{"compound": "Hf4NSe5", "space_group": "C2/m", "method": "DFT-r2SCAN", "Re(ε) at 633 nm": 12, "ε_2 at 633 nm": 12}
{"compound": "Rb2PaCl6", "space_group": "P-3m1", "method": "r2SCAN+rVV10", "theoretical lowest direct bandgap [eV]": 1.27, "theoretical energy gap including spin-orbit interaction [eV]": 1.06}